Within DFT (PBEsol), C₆Si₅Ti (P3m1, #156) is found to have a mean electron effective mass of 1.20 m_e.